DFT results

According to PBE, AlB2P2Sb (P3m1) has a C13 of 42.13 GPa, a C33 of 248.5 GPa, a C44 of 65.33 GPa, a Poisson's ratio (Voigt–Reuss–Hill average) of 0.207, an empirically estimated Vickers hardness of 11.13 GPa and a longitudinal acoustic velocity (polycrystalline average) of 7.264 km/s.
At the Stillinger-Weber (force field) level, Hg2SeS (P-4m2) shows an average volume per atom of 26.6 A^3/atom.